Computed values

compound, theory, areal energy density of the interface [J m⁻²]
zirconium monosilicide–silicon (100) interface, r²SCAN, 1.62